DFT results

1. chalcopyrite MgSnP2: DFT-HSE06 calculated smallest direct gap 2.10 eV, calculated fundamental gap including spin–orbit effects 2.09 eV